DFT results

With rev-vdW-DF2//r²SCAN+rVV10, we obtain for (2,4-dimethylpentadienyl)(ethylcyclopentadienyl)ruthenium adsorbed on a full inhibitor layer of trimethoxy(propyl)silane (bound by Si(nPr)(OMe)3 + H* → SiC5H13O2* + CH4O; 2.8 per nm²), less one molecule per cell, on amorphous SiO₂ with 4.1 OH/nm² (slab cell with a surface area of 1.45 nm²) (remark: not checked against measurements; one patch of a glass that a learned potential made; the slab has a lower form) an energy of molecular adsorption, with negative values meaning bound of -0.82 eV.

With optB88-vdW//r²SCAN+rVV10, we obtain for MoCl5 adsorbed on a full inhibitor layer of ethanol (bound by EtOH → C2H5O* + ½ H2; 5.7 per nm²), less one molecule per cell, on clean ruthenium (0001) surface (slab cell with a surface area of 1.57 nm²) (remark: not checked against measurements; the inhibitors move aside, over an unknown barrier) an energy of molecular adsorption, with negative values meaning bound of -4.25 eV.

Calculations on MoCl5 adsorbed on a full inhibitor layer of (dimethylamino)trimethylsilane (bound by SiMe3(NMe2) + H* → SiC3H9* + C2H7N; 2.5 per nm²) on amorphous Si₂N₂O (1.7 NH₂/nm², 3.4 OH/nm², 3.4 NH/nm²) (slab cell with a surface area of 1.18 nm²) with HSE06-D3(BJ)//r²SCAN+rVV10 (remark: not checked against measurements; its electronic state is in doubt; one patch of a glass that a learned potential made; the slab has a lower form) yield an energy of molecular adsorption, with negative values meaning bound of -0.53 eV.

With r²SCAN+rVV10, we obtain for dimethylbis(methylcyclopentadienyl)hafnium adsorbed on a full inhibitor layer of aniline (bound by aniline + OH* → C6H6N* + H2O; 4.2 per nm²), less one molecule per cell, on amorphous HfO₂ with 6.7 OH/nm² (slab cell with a surface area of 1.19 nm²) (remark: not checked against measurements; one patch of a glass that a learned potential made) an energy of molecular adsorption, with negative values meaning bound of -0.84 eV.

Calculations on tetrakis(dimethylamido)molybdenum adsorbed on a full inhibitor layer of acetylacetone (enol) (bound by Hacac + OH* → C5H7O2* + H2O; 3.6 per nm²), less one molecule per cell, on amorphous Al2O3 with 7.2 OH per nm² (1.11 nm² cell) with rev-vdW-DF2//r²SCAN+rVV10 (remark: not checked against measurements; one patch of a glass that a learned potential made; the slab has a lower form) yield an energy of molecular adsorption, with negative values meaning bound of -0.62 eV.

With r²SCAN+rVV10, we obtain for tricarbonyl(trimethylenemethane)ruthenium adsorbed on a full inhibitor layer of 2,2,6,6-tetramethyl-3,5-heptanedione (enol) (bound by Hthd → C11H19O2* + ½ H2; 1.3 per nm²), less one molecule per cell, on clean copper (111) surface (slab cell with a surface area of 1.48 nm²) (remark: not checked against measurements; the inhibitors move aside, over an unknown barrier) an energy of molecular adsorption, with negative values meaning bound of -1.25 eV.

Calculations on GeH4 adsorbed on Si(110), with one H on each top Si atom (1.25 nm² cell) with r²SCAN+rVV10 (remark: not checked against measurements) yield an energy of molecular adsorption, with negative values meaning bound of -0.15 eV.

Calculations on RuO4 adsorbed on (2×1) oxygen-covered Mo(110) surface (½ ML in threefold sites) (slab cell with a surface area of 1.12 nm²) with optB88-vdW//r²SCAN+rVV10 (remark: not checked against measurements; includes a rearrangement of the surface; the adsorbed molecule has a nearly broken bond) yield an energy of molecular adsorption, with negative values meaning bound of -6.40 eV.

With optB88-vdW//r²SCAN+rVV10, we obtain for Mo(CO)6 adsorbed on Si0.5Ge0.5(100)-(2×1), with one H on each dimer atom (1.22 nm² cell) (remark: not checked against measurements; one random arrangement of the alloy) an energy of molecular adsorption, with negative values meaning bound of -0.54 eV.

With ωB97M-V//r²SCAN+rVV10, we obtain for tetrakis(dimethylamido)hafnium adsorbed on a full inhibitor layer of trichloro(propyl)silane (bound by Si(nPr)Cl3 + H* → SiC3H7Cl2* + HCl; 2.6 per nm²) on amorphous Si3N4 with 4.3 NH2 and 4.3 NH per nm² (1.16 nm² cell) (remark: not checked against measurements; one patch of a glass that a learned potential made; the slab has a lower form) an energy of molecular adsorption, with negative values meaning bound of -0.93 eV.

Calculations on trichloro(cyclopentadienyl)hafnium adsorbed on a full inhibitor layer of bis(dimethylamino)dimethylsilane (bound by SiMe2(NMe2)2 → SiC4H12N* + C2H6N*; 1.3 per nm²) on clean tungsten (110) surface (slab cell with a surface area of 1.48 nm²) with rev-vdW-DF2//r²SCAN+rVV10 (remark: not checked against measurements) yield an energy of molecular adsorption, with negative values meaning bound of -0.48 eV.

With optB88-vdW//r²SCAN+rVV10, we obtain for TiCl4 adsorbed on a full inhibitor layer of butanethiol (bound by BuSH → C4H9S* + ½ H2; 5.6 per nm²) on pristine TiN(100) (slab cell with a surface area of 1.78 nm²) (remark: not checked against measurements; the reference layer relaxed to a lower form) an energy of molecular adsorption, with negative values meaning bound of -0.49 eV.

With optB88-vdW//r²SCAN+rVV10, we obtain for HfCl4 adsorbed on a full inhibitor layer of butanal (bound by butanal + H* → C4H9O*; 3.0 per nm²) on hydroxylated m-ZrO₂(-111), bridging OH coverage 4.5 nm⁻² (slab cell with a surface area of 1.33 nm²) (remark: not checked against measurements) an energy of molecular adsorption, with negative values meaning bound of -1.40 eV.